DFT results

compound  system  functional  remark  result
bare Cu2O (111) substrate  C atom (in C13H17HfO; bonded to 3 H and O) of reacted Hf(MeCp)2Me(OMe) (split into C13H17HfO (on O) and CH3 (on Cu)), coverage 0.81 per nm²  r²SCAN ΔSCF on r²SCAN+rVV10 geometries  its lab check passed, but had no case like this; another termination may be more stable; the surface is metastable, as it has a lower form; includes a rearrangement of the slab; other products may be lower  binding energy E_b of the carbon 1s level with respect to the vacuum level of the surface without adsorbates (calibrated to one measured line) 291.41 eV
hydroxylated α-Al2O3(0001) surface with 15.3 bridging OH groups per nm²  C atom (in a molecule with no bond to the surface; bonded to H, C and N; one of 2 alike) of intact adsorbed 1,3-dimethylimidazol-2-ylidene, coverage 0.73 per nm²  r²SCAN ΔSCF on r²SCAN+rVV10 geometries  -  binding energy E_b of the carbon 1s level with respect to the vacuum level of the surface without adsorbates (calibrated to one measured line) 290.64 eV
hydroxyl-covered anatase TiO2(001) with a terminal OH density of 4.7 × 10¹⁴ cm⁻²  C atom (bonded to 2 H, C and S) of intact adsorbed HexSH, coverage 0.78 per nm²  PBEsol ΔSCF on r²SCAN+rVV10 geometries  its lab check passed, but had no case like this; the real surface's full reconstruction is left out  binding energy E_b of the carbon 1s level with respect to the vacuum level of the surface without adsorbates (calibrated to one measured line) 290.88 eV
hydroxylated m-HfO2(-111) with terminal and bridging OH coverages of 2.3 and 2.3 nm⁻²  C atom (bonded to 3 H and Al) of intact adsorbed AlMeCl2, coverage 0.76 per nm²  PBEsol ΔSCF on r²SCAN+rVV10 geometries  its lab check passed, but had no case like this; a bond of the surface opens  binding energy E_b of the carbon 1s level with respect to the vacuum level of the surface without adsorbates (calibrated to one measured line) 287.91 eV
clean β-Si3N4(0001) surface  C atom (bonded to 3 H and N; one of 4 alike) of intact adsorbed W(NtBu)2(NMe2)2, coverage 0.67 per nm²  r²SCAN ΔSCF on r²SCAN+rVV10 geometries  its lab check passed, but had no case like this; the surface is metastable, as it has a lower form; partly dissociated, with a bond stretched by over 18%  binding energy E_b of the carbon 1s level with respect to the vacuum level of the surface without adsorbates (calibrated to one measured line) 291.04 eV
α-cristobalite SiO2(101) with 4.9 Q³ silanols/nm²  C atom (in C4H12NO3Si; bonded to 3 H and O) of the adsorbed product of the step O-SiMe2(NMe2)* + O3 → O-SiMe(NMe2)(OOOMe)* (earlier: SiMe2(NMe2)2 binds at O-H and loses NMe2 as HNMe2), coverage 0.61 per nm²  PBEsol ΔSCF on r²SCAN+rVV10 geometries  its lab check passed, but had no case like this; the product may have lower forms  binding energy E_b of the carbon 1s level with respect to the vacuum level of the surface without adsorbates (calibrated to one measured line) 291.49 eV
hydroxylated hexagonal La2O3(0001), with 10.0 OH per nm²  C atom (bonded to H and 2 C) of intact adsorbed hexafluoroacetylacetone (enol), coverage 0.83 per nm²  r²SCAN ΔSCF on r²SCAN+rVV10 geometries  its lab check passed, but had no case like this; one of several forms of this termination; the surface is metastable, as it has a lower form; a bond of the surface opens; a little less sure, as it converged slowly  binding energy E_b of the carbon 1s level with respect to the vacuum level of the surface without adsorbates (calibrated to one measured line) 287.82 eV
bare GaN (10-10) substrate  C atom (in C2H7Si; bonded to 3 H and Si; one of 2 alike) of reacted SiHMe3 (split into C2H7Si (on N) and CH3 (on Ga)), coverage 1.01 per nm²  r²SCAN ΔSCF on r²SCAN+rVV10 geometries  its lab check passed, but had no case like this; other products may be lower  binding energy E_b of the carbon 1s level with respect to the vacuum level of the surface without adsorbates (calibrated to one measured line) 289.28 eV
bare AlN (10-10) substrate  C atom (bonded to 3 H and C; one of 4 alike) of intact adsorbed Hf(NEtMe)4, coverage 0.59 per nm²  PBEsol ΔSCF on r²SCAN+rVV10 geometries  its lab check passed, but had no case like this; partly dissociated, with a bond stretched by over 18%; at best metastable, as a reacted form is lower  binding energy E_b of the carbon 1s level with respect to the vacuum level of the surface without adsorbates (calibrated to one measured line) 289.86 eV
O-precovered Ru(0001) (0.25 ML, hcp sites, 2×2)  C atom (bonded to 2 H, C and P) of intact adsorbed BuPO3H2, coverage 0.57 per nm²  PBEsol ΔSCF on r²SCAN+rVV10 geometries  its lab check passed, but had no case like this  E_B(C 1s) (E_F = 0, calibrated to one experimental line) 285.08 eV
Si0.5Ge0.5(100) with every Si–Ge dimer saturated by OH (on Si) and H (on Ge), adjacent dimers in a row oppositely oriented  C atom (in C3H9Si; bonded to 3 H and Si; one of 3 alike) of reacted SiHMe3 (split into C3H10OSi (with OH from the slab, with no bond to the surface) and H (on Si)), coverage 0.82 per nm²  HSE06 ΔSCF on r²SCAN+rVV10 geometries  its lab check passed, but had no case like this; one random arrangement of the alloy; other products may be lower  binding energy E_b of the carbon 1s level with respect to the vacuum level of the surface without adsorbates (calibrated to one measured line) 288.74 eV
bare Al(111)  C atom (in C5H5; bonded to H and 2 C, and to Al of the surface) of the adsorbed product of the step CoCp2 → Co(C5H5)* + C5H5*, coverage 0.91 per nm²  RPBE ΔSCF on r²SCAN+rVV10 geometries  its lab check passed, but had no case like this; the product may have lower forms  E_B(C 1s) (E_F = 0, calibrated to one experimental line) 284.22 eV
bare Pd(111) surface  C atom (bonded to H and 2 O) of intact adsorbed HCOOH, coverage 0.95 per nm²  RPBE ΔSCF on r²SCAN+rVV10 geometries  -  E_B(C 1s) (E_F = 0, calibrated to one experimental line) 287.35 eV
hydroxyl-covered monoclinic ZrO2(-111) with a bridging OH density of 4.5 × 10¹⁴ cm⁻²  C atom (in C11H19O2; bonded to O and 2 C; one of 2 alike) of reacted 2,2,6,6-tetramethyl-3,5-heptanedione (enol) (split into C11H19O2 (on Zr) and H (on O)), coverage 0.56 per nm²  HSE06 ΔSCF on r²SCAN+rVV10 geometries  its lab check passed, but had no case like this; other products may be lower; less sure, as electrons probably drifted into a level that the hole pulls down  binding energy E_b of the carbon 1s level with respect to the vacuum level of the surface without adsorbates (calibrated to one measured line) 291.70 eV
clean Ge(100)-p(2×2) surface with asymmetric dimers  C atom (bonded to H, C and 2 Co) of intact adsorbed dicobalt hexacarbonyl tert-butylacetylene, coverage 0.78 per nm²  PBEsol ΔSCF on r²SCAN+rVV10 geometries  its lab check passed, but had no case like this; partly dissociated, with a bond stretched by over 18%; less sure, as electrons probably drifted into a level that the hole pulls down  binding energy E_b of the carbon 1s level with respect to the vacuum level of the surface without adsorbates (calibrated to one measured line) 288.83 eV
amorphous Ta2O5 with 4.7 OH per nm²  C atom (in C6H19N3OTa; bonded to 3 H and N; one of 6 alike) of the adsorbed product of the step O-Ta(NMe2)4* + H2O → O-Ta(NMe2)3(OH)* + HNMe2 (earlier: Ta(NMe2)5 binds at O-H and loses NMe2 as HNMe2), coverage 0.79 per nm²  PBEsol ΔSCF on r²SCAN+rVV10 geometries  its lab check passed, but had no case like this; one small patch, and a learned potential made the glass; the surface is metastable, as it has a lower form; the product may have lower forms  binding energy E_b of the carbon 1s level with respect to the vacuum level of the surface without adsorbates (calibrated to one measured line) 290.23 eV
NH2/H-terminated Si(100)-(2×1) (one of each per dimer, all NH2 on the same side of the dimer row)  C atom (bonded to 3 H and Ga; one of 3 alike) of intact adsorbed GaMe3, coverage 0.85 per nm²  PBEsol ΔSCF on r²SCAN+rVV10 geometries  its lab check passed, but had no case like this  binding energy E_b of the carbon 1s level with respect to the vacuum level of the surface without adsorbates (calibrated to one measured line) 287.45 eV
bare W(110) surface  C atom (bonded to H, O and C, and to 2 W of the surface) of intact adsorbed butanal, coverage 0.88 per nm²  PBEsol ΔSCF on r²SCAN+rVV10 geometries  its lab check passed, but had no case like this  E_B(C 1s) (E_F = 0, calibrated to one experimental line) 285.88 eV
bare Cu(111) surface  C atom (in C2H6N; bonded to 3 H and N; one of 2 alike) of reacted Sn(NMe2)4 (split into C6H18N3Sn (on Cu) and C2H6N (on Cu)), coverage 0.67 per nm²  PBEsol ΔSCF on r²SCAN+rVV10 geometries  its lab check passed, but had no case like this; other products may be lower  E_B(C 1s) (E_F = 0, calibrated to one experimental line) 284.92 eV
bare MgO (100) substrate  C atom (bonded to 3 H and C; one of 2 alike) of intact adsorbed AlMe2(OiPr), coverage 0.71 per nm²  r²SCAN ΔSCF on r²SCAN+rVV10 geometries  its lab check passed, but had no case like this  binding energy E_b of the carbon 1s level with respect to the vacuum level of the surface without adsorbates (calibrated to one measured line) 289.31 eV
bare diamond(100), with symmetric dimers (2×1)  C atom (in C2H3O2; bonded to 3 H and C) of reacted acetic acid (split into C2H3O2 (on C) and H (on C)), coverage 0.99 per nm²  HSE06 ΔSCF on r²SCAN+rVV10 geometries  other products may be lower  binding energy E_b of the carbon 1s level with respect to the vacuum level of the surface without adsorbates (calibrated to one measured line) 290.35 eV; ΔBE(C 1s) vs. the substrate peak -0.65 eV
bare 4H-SiC(11-20)  surface C atom (bonded to H and 3 Si; 0.1 Å below the adsorbate-free surface's top heavy atom) beside reacted acetic acid (split into C2H3O2 (on C and Si) and H (on C)), coverage 0.93 per nm²  r²SCAN ΔSCF on r²SCAN+rVV10 geometries  other products may be lower  binding energy E_b of the carbon 1s level with respect to the vacuum level of the surface without adsorbates (calibrated to one measured line) 288.17 eV; ΔBE(C 1s) vs. the substrate peak 0.36 eV; C 1s CLS in the initial-state approximation, relative to the substrate peak -0.05 eV; final-state contribution to the C 1s core-level shift relative to the substrate peak 0.41 eV
bare NiSi(010), in the setting Pnma, whose b is the shortest axis  C atom (bonded to 3 H and C; one of 6 alike) of intact adsorbed SiH2(NHtBu)2, coverage 0.44 per nm²  r²SCAN ΔSCF on r²SCAN+rVV10 geometries  its lab check passed, but had no case like this; the thin slab distorts; the surface is metastable, as it has a lower form; the hole is probably overscreened in this small cell  E_B(C 1s) (E_F = 0, calibrated to one experimental line) 285.53 eV
clean β-Ga2O3(010) surface  C atom (in C2H6N; bonded to 3 H and N; one of 2 alike) of the adsorbed product of the step Hf(NMe2)4 → Hf(NMe2)3* + NMe2*, coverage 0.73 per nm²  PBEsol ΔSCF on r²SCAN+rVV10 geometries  its lab check passed, but had no case like this; the surface is metastable, as it has a lower form; the product may have lower forms  binding energy E_b of the carbon 1s level with respect to the vacuum level of the surface without adsorbates (calibrated to one measured line) 291.19 eV